DFT results

[PBE+D3] Zn4TeS2Se (Pm) (remark: doubtful: it includes the strain energy of another functional's geometry): alloy formation enthalpy from the Amm2 parent compounds Zn4S3Se and Zn4Te3Se = 42.74 meV/atom